First-principles data

| compound | space group | theory | density of states within about 0.4 eV of the Fermi level [states/eV per atom] |
|---|---|---|---|
| Au12 In1 Pd3 | #123 | r2SCAN+SOC | 0.303 |